Computed values

crystal; symmetry; lab value; method; result
MgS; P4₂/mmc; "MgS (Fm-3m): cohesive energy = 185 kcal/mol, or 4.01 eV per atom (298 K); MgS (cubic, Fm-3m): density = 2.68 g/cm³ (theoretical density)"; r2SCAN; "calculated density 2.03 g cm⁻³; ΔE vs. competing phases 444 meV/atom; cohesion energy 3.57 eV atom⁻¹"
CaZn3Fe8O16; I-42d; -; r2SCAN+U; compression modulus 176 GPa